At the DFT-PBEsol level, a neutral H interstitial in NiAs-type NiTe [No. 194] (periodic cell with 32 atoms) shows a largest displacement magnitude among host-lattice atoms of 0.352 Å.

At the DFT-PBEsol level, a neutral Si interstitial in trigonal Si3CGe2 [No. 156] (periodic cell with 24 atoms) shows a largest displacement magnitude among host-lattice atoms of 1.500 Å.

According to DFT-PBEsol, a neutral N interstitial in monoclinic B2NP [No. 8] (periodic cell with 36 atoms) has a largest displacement magnitude among host-lattice atoms of 0.476 Å.

According to PBE+D3(BJ), a neutral Ta interstitial in trigonal TaW2MoS8 [No. 156] (periodic cell with 36 atoms) has a largest displacement magnitude among host-lattice atoms of 1.427 Å.

At the DFT-PBEsol level, a neutral H interstitial in trigonal Hg3Zn3SeTe5 [No. 156] (periodic cell with 36 atoms) shows a largest displacement magnitude among host-lattice atoms of 1.383 Å.

At the DFT-r2SCAN level, a neutral O interstitial in B1 BaS (periodic cell with 32 atoms) shows a largest displacement magnitude among host-lattice atoms of 0.212 Å.

At the DFT-PBEsol level, a neutral O interstitial in trigonal InGa2NAs2 [No. 156] (periodic cell with 24 atoms) shows a largest displacement magnitude among host-lattice atoms of 0.512 Å.

At the DFT-PBEsol level, a neutral C vacancy (next to 1 Si) in rhombohedral ZrSiC2 [No. 160] (biaxially strained by +3.6% in the (0001) plane (ordered-cell indices), supercell of 28 atoms) shows a largest displacement magnitude among host-lattice atoms of 0.455 Å.

According to DFT-PBEsol, a neutral H interstitial in cubic K2SiF6 (periodic cell with 36 atoms) has a largest displacement magnitude among host-lattice atoms of 0.006 Å.

According to DFT-PBEsol, a neutral H interstitial in B20 NiSi (periodic cell with 32 atoms) has a largest displacement magnitude among host-lattice atoms of 0.090 Å.

At the DFT-PBE level, a neutral Zn interstitial in CdZnSSe [Cm] (36-atom cell) shows a largest displacement magnitude among host-lattice atoms of 0.117 Å.

According to PBE+D3(BJ), a neutral H interstitial in PdTaNbS6 [Cm] (27-atom cell) has a largest displacement magnitude among host-lattice atoms of 0.099 Å.

According to DFT-PBEsol, a neutral Zn interstitial in MgZn3Te4 [I-42m] (32-atom cell) has a largest displacement magnitude among host-lattice atoms of 0.088 Å.

At the rev-vdW-DF2 level, a neutral B interstitial in hexagonal BN [No. 187] (36-atom supercell at -3% (0001) epitaxial strain) shows a largest displacement magnitude among host-lattice atoms of 0.791 Å.

At the rev-vdW-DF2 level, a neutral O interstitial in hexagonal SiC [No. 187] (periodic cell with 36 atoms) shows a largest displacement magnitude among host-lattice atoms of 1.305 Å.

According to DFT-PBEsol, a neutral N interstitial in trigonal In2NP [No. 156] (periodic cell with 36 atoms) has a largest displacement magnitude among host-lattice atoms of 0.543 Å.

At the DFT-PBEsol level, a neutral Li interstitial in rhombohedral PbBi2TiO6 [No. 146] (periodic cell with 30 atoms) shows a largest displacement magnitude among host-lattice atoms of 0.586 Å.

According to DFT-PBE, a neutral H interstitial in orthorhombic LaAlO3 [No. 74] (periodic cell with 40 atoms) has a largest displacement magnitude among host-lattice atoms of 0.402 Å.

According to DFT-r2SCAN, a neutral S vacancy (3-fold site) in Sr2SnS4 [Ama2] (28-atom cell) has a largest displacement magnitude among host-lattice atoms of 0.378 Å.

At the DFT-PBEsol level, a neutral N interstitial in hexagonal Cu3Sn [No. 194] (periodic cell with 24 atoms) shows a largest displacement magnitude among host-lattice atoms of 0.277 Å.

According to DFT-PBEsol, a neutral C interstitial in rhombohedral CrAsBr [No. 160] (periodic cell with 24 atoms) has a largest displacement magnitude among host-lattice atoms of 0.498 Å.

According to DFT-PBEsol, a neutral Li interstitial in rhombohedral LiPtF6 [No. 148] (periodic cell with 32 atoms) has a largest displacement magnitude among host-lattice atoms of 0.216 Å.

According to DFT-r2SCAN, a neutral H interstitial in triclinic InGaAs2 [No. 1] (periodic cell with 24 atoms) has a largest displacement magnitude among host-lattice atoms of 0.476 Å.

According to DFT-PBEsol, a neutral C interstitial in triclinic TaCuAl10 [No. 2] (periodic cell with 36 atoms) has a largest displacement magnitude among host-lattice atoms of 0.171 Å.

According to DFT-PBE, a neutral Li interstitial in monoclinic LiCa4GaAs4 [No. 8] (periodic cell with 30 atoms) has a largest displacement magnitude among host-lattice atoms of 0.567 Å.

According to DFT-r2SCAN, a neutral Li interstitial in cubic antiperovskite Na3OCl (periodic cell with 40 atoms) has a largest displacement magnitude among host-lattice atoms of 0.477 Å.

At the DFT-PBEsol level, a neutral H interstitial in hexagonal MnB2 [No. 191] (periodic cell with 24 atoms) shows a largest displacement magnitude among host-lattice atoms of 0.078 Å.

At the DFT-PBEsol level, a neutral La interstitial in LaFeSi [P4/nmm] (24-atom cell) shows a largest displacement magnitude among host-lattice atoms of 0.366 Å.

According to DFT (LDA), a neutral H interstitial in alpha-quartz GeO2 [No. 154] (periodic cell with 27 atoms) has a largest displacement magnitude among host-lattice atoms of 0.435 Å.

According to rVV10, a neutral S interstitial in NiGaS2Br2 [Pmm2] (24-atom cell) has a largest displacement magnitude among host-lattice atoms of 1.168 Å.

At the DFT-PBEsol level, a neutral C interstitial in TaMoN2 [P-3m1] (36-atom cell) shows a largest displacement magnitude among host-lattice atoms of 0.298 Å.

According to DFT-PBE, a neutral Hf interstitial in cubic Hf4C3N [No. 221] (periodic cell with 32 atoms) has a largest displacement magnitude among host-lattice atoms of 0.530 Å.